DFT results

DLPNO-CCSD(T)/CBS//B3LYP-D4 plus ωB97M-V/SMD solvation with no outer waters and a literature proton hydration energy gives the dissociation of C3H6NO3⁻ into H⁺ and C3H5NO3²⁻ in water (ligand, in any protonation state: L-serinate) (remark: the same calculation in ωB97M-V/SMD missed its lab check; the method's mean absolute error on like measurements is 3.2 log units) an acid dissociation constant (pKa) at 25 °C of 26.2.

r²SCAN-D4/SMD//B3LYP-D4 with no outer waters and a literature proton hydration energy predicts that the acid dissociation [Ni(C6H5N3)(H2O)5]²⁺ ⇌ [Ni(C6H4N3)(H2O)5]⁺ + H⁺ in water (ligand, in any protonation state: benzotriazole) (remark: the same calculation in ωB97M-V/SMD missed its lab check; the method's mean absolute error on like measurements is 4.0 log units) has an acid dissociation constant (pKa) at 25 °C of 6.2.

ωB97M-V/C-PCM//B3LYP-D4 with no outer waters and a literature proton hydration energy predicts that the protolytic equilibrium [Nb(C6H6O7)(OH)3] ⇌ [Nb(C6H5O7)(OH)3]⁻ + H⁺ in aqueous medium (ligand, in any protonation state: citrate) (remark: the same calculation in ωB97M-V/SMD missed its lab check) has an acid dissociation constant (pKa) at 25 °C of -3.8.

PBE0-D3(BJ)/SMD//B3LYP-D4 with no outer waters and a literature proton hydration energy gives the addition of H2O to [SiF4(OH)]⁻ with loss of H⁺ to form [SiF4(OH)2]²⁻ in aqueous media (remark: the same calculation in ωB97M-V/SMD missed its lab check; the method's mean absolute error on like measurements is 4.1 log units) an acid dissociation constant (pKa) at 25 °C of 18.3.

ωB97M-V/SMD//B3LYP-D4 with 12 explicit outer waters predicts that the aqueous-phase conversion of [Ru(C6H4O2)(H2O)4]⁺ to [Ru(C6H4O2)(OH)(H2O)3] with release of H⁺ (ligand, in any protonation state: catecholate) (remark: this method missed its lab check; the method's mean absolute error on like measurements is 1.6 log units) has an acid dissociation constant (pKa) at 25 °C of 3.5 and a standard reaction Gibbs energy at 25 °C of 20.1 kJ mol⁻¹.

ωB97M-V/SMD//B3LYP-D4 with 12 explicit outer waters gives the reversible dissociation of C3H7NO2S(aq) to C3H6NO2S⁻(aq) and H⁺(aq) (ligand, in any protonation state: L-cysteinate) (remark: the method's mean absolute error on like measurements is 1.1 log units) an acid dissociation constant (pKa) at 25 °C of 7.9 and a standard reaction Gibbs energy at 25 °C of 45.1 kJ mol⁻¹.

PBE0-D3(BJ)/SMD//B3LYP-D4 with no outer waters and a literature proton hydration energy gives the protolytic equilibrium [PbCl2(H2O)] ⇌ [PbCl2(OH)]⁻ + H⁺ in aqueous medium (remark: the same calculation in ωB97M-V/SMD missed its lab check; the method's mean absolute error on like measurements is 4.1 log units) an acid dissociation constant (pKa) at 25 °C of 10.9.

ωB97M-V/SMD//B3LYP-D4 with no outer waters and a literature proton hydration energy gives the aqueous-phase conversion of [Mn(H2PO4)(H2O)5]⁺ to [Mn(HPO4)(H2O)5] with release of H⁺ (ligand, in any protonation state: phosphate) (remark: this method missed its lab check; the method's mean absolute error on like measurements is 4.1 log units) an acid dissociation constant (pKa) at 25 °C of 4.6 and a standard reaction Gibbs energy at 25 °C of 26.3 kJ mol⁻¹.

DLPNO-CCSD(T)/CBS//B3LYP-D4 plus ωB97M-V/SMD solvation with no outer waters and a literature proton hydration energy predicts that H⁺ dissociation from aqueous [SbF(OH)5]⁻ to form [SbOF(OH)4]²⁻ (remark: the same calculation in ωB97M-V/SMD missed its lab check; the method's mean absolute error on like measurements is 4.4 log units) has an acid dissociation constant (pKa) at 25 °C of 21.7.

ωB97M-V/SMD//B3LYP-D4 with no outer waters and a literature proton hydration energy gives the protolytic equilibrium [AsCl(OH)2] ⇌ [AsOCl(OH)]⁻ + H⁺ in aqueous medium (remark: this method missed its lab check; the method's mean absolute error on like measurements is 4.1 log units) an acid dissociation constant (pKa) at 25 °C of 7.7 and a standard reaction Gibbs energy at 25 °C of 43.9 kJ mol⁻¹.

PBE0-D3(BJ)/SMD//B3LYP-D4 with 12 explicit outer waters predicts that the acid dissociation [Ni(C2H3N3)(H2O)5]²⁺ ⇌ [Ni(C2H2N3)(H2O)5]⁺ + H⁺ in water (ligand, in any protonation state: 1,2,4-triazole) (remark: the same calculation in ωB97M-V/SMD missed its lab check; the method's mean absolute error on like measurements is 2.2 log units) has an acid dissociation constant (pKa) at 25 °C of 4.5.

LC-ωPBE-D3(BJ)/SMD//B3LYP-D4 with no outer waters and a literature proton hydration energy predicts that the acid dissociation [Co(HO2)(H2O)5]²⁺ ⇌ [Co(O2)(H2O)5]⁺ + H⁺ in water (ligand, in any protonation state: peroxide) (remark: the same calculation in ωB97M-V/SMD missed its lab check; the method's mean absolute error on like measurements is 4.1 log units; a ligand is largely a radical, so the oxidation state is only formal) has an acid dissociation constant (pKa) at 25 °C of -2.0.

ωB97M-V/SMD//B3LYP-D4 with 12 explicit outer waters gives [V(H2O)6]3+ = [V(OH)(H2O)5]2+ + H+ (aqueous) (remark: this method missed its lab check; the method's mean absolute error on like measurements is 1.6 log units) an acid dissociation constant (pKa) at 25 °C of 3.6 and a standard reaction Gibbs energy at 25 °C of 20.7 kJ mol⁻¹.

r²SCAN-D4/SMD//B3LYP-D4 with 12 explicit outer waters predicts that the reaction C3H8NO2⁺(aq) ⇌ C3H7NO2(aq) + H⁺(aq) (ligand, in any protonation state: β-alaninate) (remark: the method's mean absolute error on like measurements is 2.0 log units) has an acid dissociation constant (pKa) at 25 °C of 0.6.

PBE0-D3(BJ)/SMD//B3LYP-D4 with no outer waters and a literature proton hydration energy predicts that H⁺ dissociation from aqueous [TaF5(OH)]⁻ to form [TaOF5]²⁻ (remark: the same calculation in ωB97M-V/SMD missed its lab check; the method's mean absolute error on like measurements is 4.1 log units) has an acid dissociation constant (pKa) at 25 °C of 10.0.

r²SCAN-D4/SMD//B3LYP-D4 with no outer waters and a literature proton hydration energy gives the aqueous equilibrium [MnCl3(H2O)2]⁻ ⇌ [MnCl3(OH)]²⁻ + H2O + H⁺ (remark: the same calculation in ωB97M-V/SMD missed its lab check; the method's mean absolute error on like measurements is 4.0 log units) an acid dissociation constant (pKa) at 25 °C of 11.7.